Computed values

crystal	space group	method	result
orthorhombic palladium tetrafluoride	Fdd2	r2SCAN with spin–orbit coupling	valence spin splitting 2 meV; conduction spin splitting 10 meV
monoclinic C6H4Br2O	P2_1/c	r2SCAN+rVV10	electron mass (along b) 1.2 m_e; electron mass (along c) 4.0 m_e
tetragonal PdNbTa	I4mm	r²SCAN	permittivity at 633 nm (ε1) -5.4; permittivity at 633 nm (ε2) 29
orthorhombic PbSr3H2	Cmcm	r2SCAN+rVV10	electron effective mass 0.26 m_e